DFT results

| Compound | Symmetry | Functional | Result |
|---|---|---|---|
| URbSeS | R3m, No. 160 | HSE | computed Eg (direct) 0.65 eV |
| PuF5 (plutonium(V) fluoride) | I4/m, No. 87 | r²SCAN+rVV10 | splitting between the top valence band and the next same-spin band 0.10 eV |